Simulation summary

formula	space group	case	method	result
Sb2Sr4Te	I-42d, #122	-	r2SCAN+rVV10	theoretical band gap Eg 1.72 eV
tetragonal CsN3	I4/mcm	temperature: 600, bands: hse06, carriers: holes, doping: 19	strained cells' stresses (r2SCAN)	longitudinal modulus CL as entered in AMSET 26 GPa